PdNi2Al in P4/mmm, -0.5% uniaxial strain along [001]
functional: HISS
remark: doubtful: the cell isn't fully relaxed
V/N: 12.9 Å³/atom

Sc<sub>2</sub>Zr<sub>2</sub>BiSb in I4mm
functional: DFT-PBEsol
V/N: 22.8 Å³/atom

In<sub>5</sub>PAs<sub>3</sub>Sb in R3m
functional: PET-OMat-S (machine-learned potential)
softest optical mode frequency at q = 0 (negative if unstable): 26.97 1/cm
average lattice thermal conductivity at 300 K: 7.285 W/mK
κ<sub>L</sub> perpendicular to c at 300 K: 8.138 W/mK
lattice thermal conductivity κ<sub>L</sub> along c at 300 K: 5.577 W/mK
average κ<sub>L</sub> at 300 K (isotopically pure): 7.299 W/mK

Mg<sub>3</sub>Cu<sub>2</sub>Pb in P4/mmm
functional: DFT-HSE06
softest optical mode frequency at q = 0 (negative if unstable): 44.11 1/cm